Simulation summary

We ran HSE06 on a (010)-oriented surface of Zn2Hg3SeTe4 (No. 44) (6.6 Å slab) and found that its computed lowest direct band-gap energy E_dir is 1.541 eV.

When RhNb3 (No. 225) is calculated with r2SCAN, the formation energy from the elements is -0.24 eV atom⁻¹.